Computed values

Q: What does DFT (PBE) give for Ta8PdSe [#129]?
A: The enthalpy of formation is -0.2 eV atom⁻¹.

Q: What does HSE06 hybrid DFT give for Li3Fe5S8 [#81]?
A: The bandgap calculated with the HSE06 hybrid functional is 1.92 eV.